SnSi2 (I4/mmm, No. 139) / PBEsol+SOC / DOS at EF 0.472 states/eV per atom
VZrSr2O6 (P4/mmm, No. 123) / optB86b-vdW+U / DOS at EF 0.170 states/eV per atom / spin polarisation in the vicinity of the Fermi level 100 % / highest spin magnetic moment among all atomic sites 1.053 μ_B
Zn2Zr (Fd-3m, No. 227), lattice fixed to that of TaZn2 / optB88-vdW / DOS at EF 1.352 states/eV per atom
CSi7 (Pm, No. 6) / SCAN / DOS at EF 0.052 states/eV per atom
MoVSe3S (P3m1, No. 156), at 2 gigapascals / PBE+D3(BJ) / DOS at EF 0.265 states/eV per atom / spin polarisation in the vicinity of the Fermi level -24.73 % / highest spin magnetic moment among all atomic sites 0.707 μ_B
ordered W0.5Mo0.5O2 (Cmmm, No. 65), uniaxial strain ε = +1.5% along [010] / DFT-PBE / DOS at EF 0.292 states/eV per atom / strain-induced change in total energy 4.503 meV per atom / applied uniaxial stress (σ > 0 for tension) 8.593 GPa
InGaSe2Te (R3m), on the lattice of BiGaSe2Te / PBE+D3(BJ) / DOS at EF 0.340 states/eV per atom
nickel monosulfide (NiS) (Fm-3m, No. 225), (001) biaxial strain, ε∥ = +1%, ε⊥ = 0 / DFT-r2SCAN / DOS at EF 0.638 states/eV per atom / mean carrier speed at the Fermi energy 7.014 10⁵ m/s / strain-induced change in total energy 2.464 meV per atom / mean in-plane stress σ∥ (positive = tensile) 3.353 GPa
ZnCuH3 (Pm-3m, No. 221), at 6 gigapascals / DFT-PBEsol / DOS at EF 0.223 states/eV per atom
NbMoSe3S (P3m1), +3% biaxial strain in the (0001) plane / GFN1-xTB (tight binding) / DOS at EF 1.246 states/eV per atom / strain-induced change in total energy 14.30 meV per atom / mean in-plane stress σ∥ (positive = tensile) 3.896 GPa
NiCoSi (F-43m, No. 216), lattice fixed to that of PtNiSi / DFT-PBE / DOS at EF 2.211 states/eV per atom / mean carrier speed at the Fermi energy 1.405 10⁵ m/s / spin polarisation in the vicinity of the Fermi level -75.75 % / highest spin magnetic moment among all atomic sites 1.572 μ_B
In2Ti4SiO (P-3m1, No. 164) / DFT-PBE / DOS at EF 0.808 states/eV per atom
TaZrSi2 (R-3m), on the lattice of TaNbSi2 / DFT-PBEsol / DOS at EF 0.601 states/eV per atom / mean carrier speed at the Fermi energy 5.133 10⁵ m/s
NiPtGeSi (Pmn2_1, No. 31) / DFT-PBE / DOS at EF 0.287 states/eV per atom
YSc2N3 (P-3m1) / DFT-PBE / DOS at EF 0.013 states/eV per atom
ordered Ta0.5Nb0.5C (P3m1, No. 156), lattice fixed to that of TaNbN2 / DFT-PBEsol / DOS at EF 0.632 states/eV per atom / mean carrier speed at the Fermi energy 4.136 10⁵ m/s